DFT results

Calculations on the Li_i defect in germanium-I with HSE06 hybrid DFT (remark: shallow levels aren't counted) yield a most favorable charge state for all EF from VBM to CBM of 1 e.
Calculations on the (As_Si–C_Si) defect complex in 4H-carborundum (P63mc) with HSE06 hybrid DFT (remark: shallow levels aren't counted) yield a most favorable charge state for all EF from VBM to CBM of 1 e.
Calculations on As on Si's site next to B on Si's site in diamond cubic Si (Fd-3m) with HSE06 hybrid DFT (remark: shallow levels aren't counted) yield a most favorable charge state for all EF from VBM to CBM of 0 e.
With HSE06 hybrid DFT, we obtain for the (O_Se–O_Se) defect complex in 2H-tungsten(IV) selenide (remark: shallow levels aren't counted) a most favorable charge state for all EF from VBM to CBM of 0 e.